According to r2SCAN+D4, MgCdZn2Se4 [P-42m] has a mean electronic relative permittivity of 5.809 and a long-wavelength refractive index (mean over directions) of 2.410.
According to LDA, SnP [R3m] has a density of states within about 0.2 eV of the Fermi level of 0.101 states/eV per atom.
According to PBEsol, zinc blende ZnS ([110] axis strained uniaxially by +3%) has a lowest optical phonon at the zone centre (negative if imaginary) of 270.0 cm⁻¹ and a mean lattice thermal conductivity at 300 K of 35.51 W/(m K). As measured, unstrained ZnS (zincblende, F-43m) has a thermal conductivity of 26.4 W/(m K) (273 K, mineral).
At the PBEsol level, Ba4Se3Te [Pmmm] shows a calculated band gap of 1.64 eV.
At the r2SCAN level, BaSrB2O5 [P1] shows a density of 4.100 g/cm³, a mean distance to the nearest neighbour of 1.636 Å, a lattice constant a of 4.005 Å, a lattice constant b of 5.400 Å, a lattice constant c of 6.532 Å and a mean distance from the O site to its first shell of neighbours of 1.383 Å.
At the PBEsol level, ZrCu4Al [F-43m] shows a Drude plasma energy (mean over directions) of 3.825 eV, a resistivity times mean free path, ρλ (mean over directions) of 12.87 10⁻¹⁶ Ω m², a Poisson's ratio (Hill average) of 0.354, a longitudinal speed of sound in a polycrystal of 5.336 km/s, a transverse speed of sound in a polycrystal of 2.536 km/s and an elastic Debye temperature of 356.1 K.
At the PET-OMat-S (machine-learned potential) level, LiCa2PSe [P4/mmm] shows a shear modulus (Hill average) of 20.20 GPa, a Young's modulus (Hill average) of 51.49 GPa, an elastic constant C11 of 104.8 GPa, an elastic constant C12 of 19.75 GPa, an elastic constant C13 of 3.36 GPa and an elastic constant C33 of 84.77 GPa.
At the PBEsol level, Y2PtN2 [I4/mmm] shows a calculated band gap of 0.00 eV.